1. FeNbO2F4 in P-3: r2SCAN+U+rVV10 crystallographic density D<sub>x</sub> 4.07 g/cc, energy above the convex hull of competing phases 13 meV atom⁻¹
2. BiAlO3 in Cc: r²SCAN crystallographic density D<sub>x</sub> 6.29 g/cc, energy above the convex hull of competing phases 54 meV atom⁻¹, cohesive energy per atom 5.13 eV atom⁻¹ [experimental value: BiAlO3 (perovskite, R3c): density = 8.201 g/cm³ (from unit-cell volume)]
3. Ta2Bi2O in P-421m: r2SCAN+rVV10 crystallographic density D<sub>x</sub> 11.51 g/cc, energy above the convex hull of competing phases 113 meV atom⁻¹, cohesive energy per atom 5.71 eV atom⁻¹
4. Ca2SnS4 in P2/m: r2SCAN+rVV10 crystallographic density D<sub>x</sub> 3.45 g/cc, energy above the convex hull of competing phases 156 meV atom⁻¹, cohesive energy per atom 4.37 eV atom⁻¹, DOS at E<sub>F</sub> 0.06 per eV per atom [experimental value: Ca2SnS4 (orthorhombic, Pnma): density = 2.9256 g/cm³ (calculated from X-ray cell)]
5. Mo<sub>2</sub>BeO<sub>4</sub> in Ima2, no. 46: r2SCAN+U crystallographic density D<sub>x</sub> 6.18 g/cc, energy above the convex hull of competing phases 115 meV atom⁻¹
6. Zn2Ti2O5 in C2/m: r2SCAN+U crystallographic density D<sub>x</sub> 4.20 g/cc, energy above the convex hull of competing phases 100 meV atom⁻¹
7. Sr2Bi2NiMnGe2O12 in Cc: r²SCAN crystallographic density D<sub>x</sub> 7.54 g/cc, energy above the convex hull of competing phases 78 meV atom⁻¹, cohesive energy per atom 4.84 eV atom⁻¹
8. PtMgSc<sub>3</sub>P<sub>5</sub> in P3m1, no. 156: r2SCAN+rVV10 crystallographic density D<sub>x</sub> 4.69 g/cc, energy above the convex hull of competing phases 124 meV atom⁻¹, cohesive energy per atom 5.06 eV atom⁻¹, DOS at E<sub>F</sub> 0.20 per eV per atom
9. Mg<sub>3</sub>YAsP<sub>2</sub> in C2/m, no. 12: r2SCAN+rVV10 crystallographic density D<sub>x</sub> 3.38 g/cc, energy above the convex hull of competing phases 44 meV atom⁻¹, cohesive energy per atom 3.91 eV atom⁻¹
10. SnSrO<sub>2</sub> in P2<sub>1</sub>/c, no. 14: r²SCAN crystallographic density D<sub>x</sub> 5.32 g/cc, energy above the convex hull of competing phases 36 meV atom⁻¹, cohesive energy per atom 4.96 eV atom⁻¹
11. Zr<sub>2</sub>AlNi<sub>2</sub>N<sub>5</sub> in Pm, no. 6: r²SCAN crystallographic density D<sub>x</sub> 4.87 g/cc, energy above the convex hull of competing phases 107 meV atom⁻¹, cohesive energy per atom 5.89 eV atom⁻¹
12. Al<sub>3</sub>CrC<sub>3</sub> in R3m, no. 160: GGA-PBEsol crystallographic density D<sub>x</sub> 3.57 g/cc, energy above the convex hull of competing phases 226 meV atom⁻¹, DOS at E<sub>F</sub> 0.19 per eV per atom